Simulation summary

With optB88-vdW//r²SCAN+rVV10, we obtain for the reaction Ru(dmbd)(CO)3 → Ru(CO)3* + dmbd* (Ru(dmbd)(CO)3 = tricarbonyl(2,3-dimethylbutadiene)ruthenium) at a full inhibitor layer of pyridine (bound by pyridine → C5H4N* + ½ H2; 4.5 per nm²) on clean (100) surface of TiN (1.78 nm² cell) (remark: not checked against measurements; from a constrained structure, not a true saddle) a transition-state energy relative to the separated reactants of 5.37 eV and a transition-state destabilization by the inhibitor (positive if raised), inhibited minus uninhibited surface at their respective best sites of 6.29 eV.
Calculations on the reaction [C4H9O3P]H* + RuO4 → [C4H9O3P]ORuO2(OH)* at a full inhibitor layer of butylphosphonic acid (bound by BuPO3H2 → PC4H10O3* + ½ H2; 5.4 per nm²) on bare Cu(111) slab (1.48 nm² cell) with r²SCAN+rVV10 (remark: not checked against measurements) yield a transition-state energy relative to the separated reactants of 0.53 eV and a reaction energy with the products still adsorbed, referenced to the separated reactants of -1.59 eV.